First-principles data

- RbInSn2O6 (I-42m), at 4 GPa: GGA-PBE cell length a 5.659 Å, lattice parameter c 8.167 Å, density ρ 6.776 g/cm3, average nearest-neighbor distance 2.161 Å, average nearest-neighbor distance at the 6-coordinate Sn site 2.092 Å
- Cd3SSeTe (No. 1), ordered Cm structure with 71% unlike-atom pairs: GGA-PBEsol cell length a 4.340 Å, unit-cell parameter b 6.118 Å, lattice parameter c 7.518 Å, density ρ 5.526 g/cm3, average nearest-neighbor distance 2.595 Å
- ordered BaZr0.5Ti0.5O3 (No. 123), +3% strain applied along the [001] axis: DFT-LDA cell length a 4.034 Å, lattice parameter c 8.308 Å, density ρ 6.261 g/cm3, average nearest-neighbor distance 2.146 Å, smallest first-neighbour distance of titanium 1.846 Å, maximum distance from Ti to its first-shell neighbors 2.103 Å
- Sc4IrCuAl2 (R-3m), +1% biaxial strain in the (0001) plane: GGA-PBE cell length a 4.736 Å, lattice parameter c 22.84 Å, density ρ 5.495 g/cm3, average nearest-neighbor distance 2.847 Å, smallest first-neighbour distance of scandium 2.822 Å, maximum distance from Sc to its first-shell neighbors 2.907 Å